Computed values

When vanadium (V, which isn't a vacancy) on Si's site in α-quartz SiO2 (space group P3221) (in its lowest form at each charge) is calculated with hybrid DFT (HSE06) (remark: the supercell may bias an open shell's anisotropy; not checked against measurements), the lowest principal value of the force dipole tensor at defect charge q = 0 (positive when it dilates the crystal) is 0.1 eV, the middle principal value of the elastic dipole tensor Pij at q = 0 (positive = expands the crystal) is 1.0 eV and the highest principal component of the elastic dipole tensor, P_max (charge state 0, positive for expansion of the host) is 5.5 eV.

We ran ωB97M-V/C-PCM//B3LYP-D4 on Si-N bond breaking by HF2⁻(aq) in SiCN modeled as a Si(CH2SiH3)(OH)2-NHSiH3 cluster (explicit solvation by 3 further H2O, 1 mol dm⁻³ etchant, by an associative mechanism) (remark: this method missed its lab check; in ωB97M-V/SMD it lies below a neighboring minimum, so is no barrier from that side) and found that its Gibbs free energy of TS2 (Si–N bond cleavage) relative to the separated reactants at 25 °C is 10.8 kJ/mol.